First-principles data

aluminum nitride (AlN), aluminum-site vacancy next to boron incorporated on the aluminum sublattice, C1 geometry, q = 0 by RPBE at r2SCAN's lattice (remark: the ground state's spin is unsure) → defect bond length d_B-N (shortest) 1.585 Å